Task: estimate the DFT-LDA result for MoN₂Ti [P6̄m2] (biaxially strained by +0.8% in the (0001) plane).
Answer: electronic density of states near the Fermi level (within about 0.4 eV) 0.356 states/eV per atom